When HfGeTe (P4/nmm) is calculated with r2SCAN+rVV10 (remark: metallic, and in good metals electrons carry most of the heat), the electronic part of the thermal conductivity (WF law, r2SCAN, 300 K) is 45 W/(m·K), the bulk-to-shear modulus ratio is 1.21, the longitudinal sound velocity vL is 3.41 km s⁻¹, the shear sound velocity is 2.14 km s⁻¹, the mean sound speed is 2.35 km s⁻¹, the T_Debye is 247 K and the theoretical minimum κL is 0.53 W/(m·K). When YFe4Si6 (I-42m) is calculated with r2SCAN, the DOS at the Fermi level is 0.036 per eV per atom. We ran r2SCAN on WPdB (Cmcm) (remark: metallic, and in good metals electrons carry most of the heat) and found that its bulk-to-shear modulus ratio is 2.51, its longitudinal sound velocity vL is 5.45 km s⁻¹, its shear sound velocity is 2.78 km s⁻¹, its mean sound speed is 3.11 km s⁻¹, its T_Debye is 407 K and its theoretical minimum κL is 1.2 W/(m·K). We ran r2SCAN on La2CuGa3 (Pmm2) and found that its plasma energy ħω_p is 2.91 eV, its root-mean-square Fermi velocity is 3.00 ×10⁵ m/s, its figure of merit ρ0λ is 19.0 ×10⁻¹⁶ Ω m², its lowest free-carrier plasma energy is 2.47 eV, its maximum Drude plasma frequency is 3.30 eV and its ρλ product along the best axis is 15.6 ×10⁻¹⁶ Ω m². We ran r2SCAN on LaYIrZn (F-43m) and found that its interband contribution to ε2 at 0.5 eV is 55, its interband contribution to ε2 at 0.75 eV is 57, its interband contribution to ε2 at 1 eV is 38, its interband contribution to ε2 at 1.25 eV is 22, its interband contribution to ε2 at 1.5 eV is 12 and its interband contribution to ε2 at 2 eV is 9.7. When Ca3CuAg2 (Pnma) is calculated with r2SCAN, the plasma energy ħω_p is 2.54 eV, the root-mean-square Fermi velocity is 4.19 ×10⁵ m/s, the figure of merit ρ0λ is 34.9 ×10⁻¹⁶ Ω m², the lowest free-carrier plasma energy is 1.76 eV, the maximum Drude plasma frequency is 3.55 eV and the ρλ product along the best axis is 19.6 ×10⁻¹⁶ Ω m². We ran r2SCAN on Y2Ni2Te (P-6m2) and found that its real part of the relative permittivity at 633 nm is 4.4 and its imaginary relative permittivity (2nk) at 633 nm is 12. We ran HSE06 on CrSn2F6 (P-1) and found that its calculated electronic band gap is 4.1 eV. When Bi2ScO4F (P4/mmm) is calculated with r2SCAN, the calculated direct band gap is 2.06 eV and the calculated E_gap with SO coupling is 1.83 eV. When BaAgSF (P4/nmm) is calculated with HSE06, the calculated direct band gap is 2.52 eV and the calculated E_gap with SO coupling is 2.52 eV. When ThP2O7 (Pa-3) is calculated with r2SCAN, the calculated electronic band gap is 6.1 eV. When Mg3BN3 (P4/mmm) is calculated with r2SCAN, the bandgap (r2SCAN, SOC not included) is 0.67 eV. We ran r2SCAN+rVV10 on BaRhBiSb (Cmcm) and found that its Ba 5d partial density of states at the Fermi level per eV per Ba atom is 0.27, its Rh 4d partial density of states at the Fermi level per eV per Rh atom is 0.66, its Bi 6s partial density of states at the Fermi level per eV per Bi atom is 0.063, its Bi 6p partial density of states at the Fermi level per eV per Bi atom is 0.37, its Sb 5s partial density of states at the Fermi level per eV per Sb atom is 0.024 and its Sb 5p partial density of states at the Fermi level per eV per Sb atom is 0.38. When CuTe2Cl (P2_1/c) is calculated with r2SCAN with spin–orbit coupling, the spin splitting of the valence band is 0.00 meV, the valence-band spin-splitting strength αv is 0.00 eV Å, the spin-orbit-induced spin splitting in the conduction band is 0.00 meV and the coefficient α of the linear-in-k spin splitting in the conduction band is 0.00 eV Å. We ran HSE06 on CsYP2Se7 (C2) and found that its calculated electronic band gap is 2.1 eV. When Cu3Au2Zn4 (C2/m) is calculated with r2SCAN, the nearest-neighbour Cu–Cu distance is 2.58 Å, the nearest-neighbour Zn–Zn distance is 2.58 Å, the shortest Cu–Zn distance is 2.62 Å and the shortest Au–Zn distance is 2.67 Å. When the 237Np Mössbauer resonance in NaNp5S8 (I-4) is calculated with r2SCAN, the average isomer shift relative to NpAl2 is 26 mm/s. We ran r2SCAN+rVV10 on Na2AgCdCl5 (Cmc2_1) and found that its electron band mass is 0.40 m_e. We ran r2SCAN on MnFePt3 (C2/c) and found that its electron occupation of the 3d subshell per manganese atom is 5.5, its Mn 3d-band center vs. EF (occupied states) is -3.15 eV, its electron occupation of the 3d subshell per iron atom is 6.4, its Fe 3d-band center vs. EF (occupied states) is -3.99 eV, its electron occupation of the 5d subshell per platinum atom is 9.1 and its Pt 5d-band center vs. EF (occupied states) is -3.58 eV. We ran r2SCAN+rVV10 on Cs3PSe4 (Pnma) and found that its elastic stiffness C11 is 25.1 GPa, its elastic stiffness C12 is 12.4 GPa, its elastic stiffness C13 is 12.3 GPa, its elastic stiffness C22 is 24.1 GPa, its elastic stiffness C23 is 12.2 GPa and its elastic stiffness C33 is 28.1 GPa. When Cs5PuO6 (C2/m) is calculated with r2SCAN+U, the electron occupation of the 5p subshell per cesium atom is 5.9, the cesium 5p band centre (filled states only, valence band top at zero) is -7.74 eV, the electron occupation of the 6d subshell per plutonium atom is 1.7, the plutonium 6d band centre (filled states only, valence band top at zero) is -2.52 eV, the electron occupation of the 5f subshell per plutonium atom is 4.7 and the plutonium 5f band centre (filled states only, valence band top at zero) is -1.45 eV. We ran r2SCAN+U on Y3MnO6 (Cmc21) and found that its electron band mass is 30.00 m_e. When C5H8AgBrN2 (C2/m) is calculated with r2SCAN+rVV10 shifted to the HSE06 gap, the static index of refraction (electronic only) is 1.82, the ε_inf is 3.31, the RI at 589 nm is 1.87, the Δn (long-wavelength limit) is 0.122, the birefringence value (Δn) at λ = 589 nm is 0.106 and the Abbe number is 21. We ran r2SCAN on the 189Os Mössbauer spectrum of Ag6OsF12 (R-3) and found that its Os Mössbauer isomer shift with respect to the ¹⁸⁹Ir source is 0.52 mm/s.